First-principles data

[r2SCAN+rVV10] zero-bias MIM junction of FE Hf0.5Zr0.5O2(001) (Pca2_1) with Mo(110) on both sides, 8 cation planes thick, ordered alloy, bcc Mo strained to fit the film, abrupt single-domain model, polarization counted from cubic fluorite, with Pt in place of the metal of the electrode's first plane at its top interface, polarized toward the top interface, planes counted from the interface that the polarization points away from (remark: not checked against measurements; an electrode reconstructed): mean Bader charge per cation in cation plane 7 = 2.67 e, mean Bader charge per cation in cation plane 8 = 2.50 e
[r2SCAN+rVV10] wurtzite-phase Al0.67Sc0.33N(0001) layer between two gold (001) contacts held at the same potential, 8 cation planes thick, ordered alloy with zigzag chains of the rarer cation, fcc Au strained to fit the film, abrupt single-domain model, planes counted from the interface that the polarization points away from (remark: not checked against measurements): mean Bader charge per cation in cation plane 7 = 2.24 e, mean Bader charge per cation in cation plane 8 = 2.20 e
[r2SCAN+rVV10] polar Pca2_1 ZrO2(001) slab between the Ti faces of two TiN(111) electrodes shorted together, 8 cation planes thick, rock-salt TiN strained to fit the film, abrupt single-domain model, polarization counted from cubic fluorite, with 1/2 N added for each outermost cation at its top interface, polarized away from the top interface, planes counted from the interface that the polarization points away from (remark: not checked against measurements): mean Bader charge per cation in cation plane 7 = 2.64 e, mean Bader charge per cation in cation plane 8 = 1.91 e
[r2SCAN+rVV10] wurtzite-phase Al0.67Sc0.33N(0001) layer between two tungsten (110) contacts held at the same potential, 10 cation planes thick, ordered alloy with zigzag chains of the rarer cation, bcc W strained to fit the film, abrupt single-domain model, planes counted from the interface that the polarization points away from (remark: not checked against measurements): mean Bader charge per cation in cation plane 7 = 2.23 e, mean Bader charge per cation in cation plane 8 = 2.22 e, mean Bader charge per cation in cation plane 9 = 2.22 e, mean Bader charge per cation in cation plane 10 = 2.08 e
[r2SCAN+rVV10] wurtzite-phase Al0.67Sc0.33N(0001) layer between two molybdenum (110) contacts held at the same potential, 8 cation planes thick, ordered alloy with zigzag chains of the rarer cation, bcc Mo strained to fit the film, abrupt single-domain model, polarized from bottom to top, with one N vacancy in the outermost layer at the bottom interface, one per 83 Å², neutral cell, planes counted from the interface that the polarization points away from (remark: not checked against measurements): mean Bader charge per cation in cation plane 7 = 2.22 e, mean Bader charge per cation in cation plane 8 = 2.03 e
[r2SCAN+rVV10] zero-bias MIM junction of FE Hf0.5Zr0.5O2(001) (Pca2_1) with W(110) on both sides, 8 cation planes thick, ordered alloy, bcc W strained to fit the film, abrupt single-domain model, polarization counted from cubic fluorite, polarized from bottom to top, with one added O atom between cation planes 4 and 5 from the bottom, one per 79 Å², neutral cell, planes counted from the interface that the polarization points away from (remark: not checked against measurements): mean Bader charge per cation in cation plane 7 = 2.66 e, mean Bader charge per cation in cation plane 8 = 2.28 e
[r2SCAN+rVV10] a shorted capacitor of wurtzite Al0.67Sc0.33N (0001) on Pt(111) and under Au(111), 8 cation planes thick, ordered alloy with zigzag chains of the rarer cation, fcc Pt and fcc Au strained to fit the film, abrupt single-domain model, polarized away from the top interface, planes counted from the interface that the polarization points away from (remark: not checked against measurements): mean Bader charge per cation in cation plane 7 = 2.24 e, mean Bader charge per cation in cation plane 8 = 2.20 e
[r2SCAN+rVV10] shorted thin-film capacitor of wurtzite-structured AlN(0001) with O-terminated IrO2(101) as top and bottom electrodes, 8 cation planes thick, rutile IrO2 strained to fit the film, single domain, polarized from bottom to top, with one N vacancy in the outermost layer at the bottom interface, one per 50 Å², neutral cell, planes counted from the interface that the polarization points away from (remark: not checked against measurements; an electrode reconstructed): mean Bader charge per cation in cation plane 7 = 2.40 e, mean Bader charge per cation in cation plane 8 = 2.38 e